CaNi₂Ga [#166] was studied in r2SCAN meta-GGA, where its interband contribution to ε2 at 3 eV equals 8.7 and its interband contribution to ε2 at 5 eV equals 4.3.
Sc3NiPt2In3 [P-62m] was studied in r2SCAN meta-GGA, where its interband contribution to ε2 at 0.5 eV equals 25, its interband contribution to ε2 at 0.75 eV equals 24, its interband contribution to ε2 at 1 eV equals 24, its interband contribution to ε2 at 1.25 eV equals 30, its interband contribution to ε2 at 1.5 eV equals 27 and its interband contribution to ε2 at 2 eV equals 26.
Within r2SCAN meta-GGA, BaPd3Ag9 [C2/m] is found to have an interband contribution to ε2 at 0.5 eV of 55, an interband contribution to ε2 at 0.75 eV of 41, an interband contribution to ε2 at 1 eV of 39, an interband contribution to ε2 at 1.25 eV of 21, an interband contribution to ε2 at 1.5 eV of 15 and an interband contribution to ε2 at 2 eV of 10.
Within r2SCAN meta-GGA, Sr₄Pt₃Zn [#25] is found to have an interband contribution to ε2 at 3 eV of 7.6 and an interband contribution to ε2 at 5 eV of 4.5.
Ba2PtGe3 [Fmmm] was studied in r2SCAN meta-GGA, where its interband contribution to ε2 at 3 eV equals 9.5 and its interband contribution to ε2 at 5 eV equals 6.8.
LaPt₂P₂ [#139] was studied in r2SCAN meta-GGA, where its interband contribution to ε2 at 0.5 eV equals 29, its interband contribution to ε2 at 0.75 eV equals 24, its interband contribution to ε2 at 1 eV equals 21, its interband contribution to ε2 at 1.25 eV equals 23, its interband contribution to ε2 at 1.5 eV equals 19 and its interband contribution to ε2 at 2 eV equals 17.
Within r2SCAN meta-GGA, Ni2PtSe4 [P-1] is found to have an interband contribution to ε2 at 3 eV of 8.7 and an interband contribution to ε2 at 5 eV of 6.4.
Within r2SCAN meta-GGA, LaNiGa2 [R-3m] is found to have an interband contribution to ε2 at 3 eV of 8.3 and an interband contribution to ε2 at 5 eV of 11.
ScRhIn₄Ga [#123] was studied in r2SCAN meta-GGA, where its interband contribution to ε2 at 3 eV equals 14 and its interband contribution to ε2 at 5 eV equals 6.6.
NiPt₃Al₂ [#65] was studied in r2SCAN meta-GGA, where its interband contribution to ε2 at 0.5 eV equals 40, its interband contribution to ε2 at 0.75 eV equals 38, its interband contribution to ε2 at 1 eV equals 35, its interband contribution to ε2 at 1.25 eV equals 32, its interband contribution to ε2 at 1.5 eV equals 29 and its interband contribution to ε2 at 2 eV equals 31.
ScCuB4 [Pbam] was studied in r2SCAN meta-GGA, where its interband contribution to ε2 at 0.5 eV equals 55, its interband contribution to ε2 at 0.75 eV equals 26, its interband contribution to ε2 at 1 eV equals 15, its interband contribution to ε2 at 1.25 eV equals 13, its interband contribution to ε2 at 1.5 eV equals 14 and its interband contribution to ε2 at 2 eV equals 12.
Within r2SCAN meta-GGA, Ti₂MoB₂ [#127] is found to have an interband contribution to ε2 at 3 eV of 17 and an interband contribution to ε2 at 5 eV of 12.